Simulation summary

LDA (VWN) predicts that boron monoselenide (space group P-3m1) (remark: doubtful: it includes the strain energy of another functional's geometry) has an energy difference ΔE with respect to the R-3m phase of 3.69 meV/atom.
rev-vdW-DF2 gives SiP (space group R3m) an energy difference ΔE with respect to the R-3m phase of -1.95 meV/atom.